P6$_{3}$/mmc AuSn(10$\bar{1}$0)/C2/c SrAl$_{4}$O$_{7}$(100) interface by r²SCAN+rVV10 with HSE06 band edges (remark: this method failed a lab check: a barrier's change between two metals on one substrate) → electron barrier 2.68 eV, hole barrier 2.91 eV
I4/mcm Hf$_{2}$Ge(101) on top of Fm$\bar{3}$m ThP(100) by r²SCAN+rVV10 → work of separation 2.30 J/m², shortest distance across 2.55 Å, contact potential 0.696 eV
I$\bar{4}$2d CuAlS$_{2}$(110) on top of I$\bar{4}$2d CuGaS$_{2}$(110) by r²SCAN+rVV10 → work of separation 1.49 J/m², shortest distance across 2.26 Å, interface dipole 0.0873 eV
R-3c LaAlO3(0001) on P63/mmc WS2(0001) by r²SCAN+rVV10 → work of separation 0.365 J/m², shortest distance across 2.93 Å, interface dipole -0.110 eV
orthorhombic YRh$_{3}$Si$_{2}$ (space group Imma, no. 74) by r2SCAN → net moment 0.00 μB/atom
Fm$\bar{3}$m Pt(100) on top of P6$_{3}$/mmc PtSb(10$\bar{1}$0) by r²SCAN+rVV10 → work of separation 2.94 J/m², shortest distance across 2.54 Å, contact potential 1.21 eV
Im$\bar{3}$m Mo(110)/P6$_{3}$mc PbI$_{2}$(0001) interface, coincidence cell 2 by r²SCAN+rVV10 with HSE06 band edges (remark: this method failed a lab check: a barrier's change between two metals on one substrate) → electron barrier 0.00604 eV, hole barrier 2.19 eV
Pa-3 MgTe2(100) on P21/c TaON(100) by r²SCAN+rVV10 with HSE06 band edges → valence offset (film less substrate) 2.16 eV, conduction offset (film less substrate) 0.825 eV
C2/m Al$_{2}$O$_{3}$(100) on top of P$\bar{4}$m2 AlInAs$_{2}$(001) [zincblende (100)] by r²SCAN+rVV10 → work of separation 0.515 J/m², shortest distance across 2.36 Å, interface dipole -0.461 eV
F$\bar{4}$3m BeTe(110) on top of P6$_{3}$/mmc SrCuAs(10$\bar{1}$0) by r²SCAN+rVV10 → work of separation 0.479 J/m², shortest distance across 2.26 Å, interface dipole 0.489 eV
F-43m BeTe(110) on P-4m2 AlInP2(112) [zincblende (110)] by r²SCAN+rVV10 with HSE06 band edges → valence offset (film less substrate) 0.418 eV, conduction offset (film less substrate) 0.614 eV
I$\bar{4}$ BPO$_{4}$(100) on top of P4$_{2}$/mnm TiO$_{2}$(110) by r²SCAN+rVV10 → work of separation 0.966 J/m², shortest distance across 1.48 Å, interface dipole 2.41 eV
I4/mmm In(101) on top of Pm$\bar{3}$m CoAl(100), coincidence cell 3 by r²SCAN+rVV10 → work of separation 3.93 J/m², shortest distance across 2.52 Å, contact potential -0.293 eV
Pna2$_{1}$ LiB$_{3}$O$_{5}$(210)/Cmc2$_{1}$ Ca$_{3}$Ti$_{2}$O$_{7}$(100) by r²SCAN+rVV10 with HSE06 band edges → valence offset (film less substrate) -1.97 eV, conduction offset (film less substrate) 2.42 eV
R$\bar{3}$m KErS$_{2}$(0001)/Pbam Pb$_{3}$O$_{4}$(110) by r²SCAN+rVV10 with HSE06 band edges (remark: 4f levels left out) → valence offset (film less substrate) 1.45 eV, conduction offset (film less substrate) 2.91 eV
LaAlO$_{3}$(10$\bar{1}$4) covered by Cu$_{3}$Au(111) by r²SCAN+rVV10 with HSE06 band edges → electron barrier 1.77 eV
Si0.5625Ge0.4375/Si on Si(001) by HSE06 with spin–orbit coupling → electron barrier from the first layer into the second -0.150 eV, hole barrier from the first layer into the second 0.456 eV, calculated first layer's gap 0.816 eV, calculated second layer's gap 1.12 eV
2D heterostructure CaI$_{2}$/SbI$_{3}$ by r²SCAN+rVV10 with HSE06 band edges → electron barrier from the lower sheet into the upper 1.60 eV
I4/mmm In(110) on top of Fm$\bar{3}$m Ir(100), coincidence cell 3 by r²SCAN+rVV10 → work of separation 3.81 J/m², shortest distance across 2.69 Å, contact potential -1.62 eV
P$\bar{4}$m2 AlGaAs$_{2}$(112) [zincblende (110)]/R3c BiFeO$_{3}$(11$\bar{2}$0) by r²SCAN+rVV10 with HSE06 band edges → valence offset (film less substrate) 2.08 eV, conduction offset (film less substrate) 0.449 eV
Pnma PrScO$_{3}$(001) on top of F$\bar{4}$3m CdS(110) by r²SCAN+rVV10 → work of separation 1.28 J/m², shortest distance across 2.26 Å, interface dipole -1.00 eV
Fm$\bar{3}$m Rh(100) on top of Fm$\bar{3}$m LuS(100) by r²SCAN+rVV10 → work of separation 3.71 J/m², shortest distance across 2.87 Å, contact potential 2.78 eV
GaAsSb (Sb fraction 0.375)/Hg$_{0.3125}$Cd$_{0.1875}$Mg$_{0.5}$S$_{0.3125}$Se$_{0.6875}$ on a (110) Hg$_{0.1875}$Cd$_{0.8125}$S substrate by HSE06 with spin–orbit coupling → hole barrier from the first layer into the second 1.43 eV, calculated first layer's gap 0.630 eV, calculated second layer's gap 1.84 eV
Pm$\bar{3}$m ErMg(111) on top of R$\bar{3}$ In$_{6}$WO$_{12}$(0001) by r²SCAN+rVV10 → shortest distance across 2.07 Å, interface dipole -1.02 eV
P4/mmm TiAl(001) on top of P6$_{3}$/mmc MoS$_{2}$(0001), coincidence cell 2 by r²SCAN+rVV10 → shortest distance across 2.31 Å, interface dipole -0.400 eV
2D heterostructure PtTeSe/WSe$_{2}$ by HSE06 with r²SCAN's spin-orbit shift → calculated lower sheet's gap 1.72 eV, calculated upper sheet's gap 1.13 eV
WSSe on WSeTe by r²SCAN+rVV10 → binding energy 17.9 meV/Å², spacing 3.78 Å, interface dipole 0.0220 eV
Pm$\bar{3}$m NdHg(110) on top of F$\bar{4}$3m AlSb(110) by r²SCAN+rVV10 → shortest distance across 2.75 Å, interface dipole -0.761 eV
Pm$\bar{3}$m SrTiO$_{3}$(110) on top of P6$_{3}$/mmc AgCoO$_{2}$(10$\bar{1}$0) by r²SCAN+rVV10 → work of separation 0.927 J/m², shortest distance across 1.99 Å, interface dipole -1.08 eV
Fm$\bar{3}$m Pt(110) on top of Pnnm RuAs$_{2}$(010), coincidence cell 2 by r²SCAN+rVV10 (remark: this method failed a lab check: work of separation) → work of separation 2.71 J/m²
F$\bar{4}$3m InSb(110) on top of Pnma GeS(001) by r²SCAN+rVV10 → work of separation 0.294 J/m², shortest distance across 2.68 Å, interface dipole -0.00968 eV
In$_{0.1875}$Al$_{0.6875}$Ga$_{0.125}$N/In$_{0.0625}$Al$_{0.625}$Ga$_{0.3125}$N on a (10$\bar{1}$0) GaN substrate by HSE06 with spin–orbit coupling → electron barrier from the first layer into the second 0.260 eV, calculated first layer's gap 3.73 eV, calculated second layer's gap 3.99 eV